| compound | symmetry | case | functional | remark | result |
|---|---|---|---|---|---|
| monoclinic HfO2 | - | C_O, on the O site with 4 Hf neighbours at a mean 2.20 Å, net spin 1 μB at charge +1 and 0 μB at charge 0, in a metastable form at charge +1 | r2SCAN meta-GGA | one charge is never the lowest (negative U); the spin is unsure; this method missed its lab check | transition level above valence band (+1/0) 2.09 eV; transition level below conduction band (+1/0) 2.50 eV |
| α-Si3N4 | - | As_N, on the 6c site with 3 Si neighbours at a mean 1.73 Å | G0W0 from r²SCAN + r²SCAN relaxation energies | a charge may not be stable; an unsure finite-size correction; the carriers may be the host's own; the host's gap may be too narrow; not converged with the cell's size; not checked against measurements | transition level above valence band (+4/+2) 0.04 eV |
| InAl7N8 | #8 | La_Al, an ordered alloy, on the 2a site with 4 N neighbours at a mean 1.91 Å | r²SCAN with HSE06 band edges | less sure for a partly filled d or f shell; the host's gap may be too narrow | transition level above valence band (+1/0) 0.66 eV; transition level below conduction band (+1/0) 3.87 eV |
| Cr on Mo's site beside an adatom of H in free-standing monolayer 2H-MoS2 | - | - | dielectric-dependent range-separated hybrid r²SCAN | such values missed their lab check | transition level above valence band (+1/0) 0.72 eV; transition level below conduction band (+1/0) 2.03 eV; transition level relative to the vacuum level (+1/0) -5.94 eV; transition level above valence band (0/-1) 2.13 eV; transition level below conduction band (0/-1) 0.63 eV; transition level relative to the vacuum level (0/-1) -4.53 eV |
| α-Al2O3 | R-3c | interstitial H, net spin 0 μB at charge +1 and 1 μB at charge 0 | DD-r²SCAN | one charge is never the lowest (negative U) | transition level above valence band (+1/0) 7.11 eV; transition level below conduction band (+1/0) 3.04 eV |
| tetragonal BaTiO3 | #99 | Ta_Ba | HSE06 hybrid DFT | the perfect host is probably unstable at 0 K; spin-orbit coupling matters here, and is left out; less sure for a partly filled d or f shell; the host's gap is unsure | transition level above valence band (+3/+2) 3.06 eV; transition level below conduction band (+3/+2) 0.31 eV |
| hexagonal La2O3 | - | Mo_La | DD-RSH-CAM | less sure for a partly filled d or f shell; r2SCAN misplaces the host's 4f levels; the carriers may be the host's own; a charge may not be stable; the host's gap may be too wide | transition level above valence band (+4/+3) 1.53 eV; transition level below conduction band (+4/+3) 4.75 eV |
| AlSb | F-43m | Ta on Al's site | DD-RSH-CAM | spin-orbit coupling matters here, and is left out; less sure for a partly filled d or f shell | transition level above valence band (+1/0) 0.32 eV; transition level below conduction band (+1/0) 1.47 eV |
| wurtzite AlN | P63mc | Li on Al's site next to Ti on Al's site, in its lowest form at each charge | HSE06 hybrid DFT | not checked against measurements | transition level above valence band (-1/-2) 4.55 eV; pressure coefficient of the transition level's height above the valence band (-1/-2) 18 meV/GPa; pressure coefficient of the transition level's depth below the conduction band (-1/-2) 25 meV/GPa |
| Zr on Mo's site in free-standing monolayer 2H-MoTe2 | - | - | r²SCAN+rVV10 | such values missed their lab check | transition level above valence band (+1/0) -0.14 eV; transition level below conduction band (+1/0) 1.32 eV; transition level relative to the vacuum level (+1/0) -5.22 eV; transition level above valence band (0/-1) 0.44 eV; transition level below conduction band (0/-1) 0.73 eV; transition level relative to the vacuum level (0/-1) -4.63 eV |
| InGaZnO4 | #10 | Zn_Ga-Sn_In complex, with its cations ordered, in its lowest form at each charge | HSEsol | not checked against measurements | transition level above valence band (+1/0) 0.29 eV; pressure coefficient of the transition level's height above the valence band (+1/0) -13 meV/GPa; pressure coefficient of the transition level's depth below the conduction band (+1/0) 36 meV/GPa |
| tungstenite (WS2) | #194 | P_W | G0W0 from r²SCAN + r²SCAN+rVV10 relaxation energies | not converged with the cell's size; not checked against measurements | transition level above valence band (0/-1) 0.43 eV |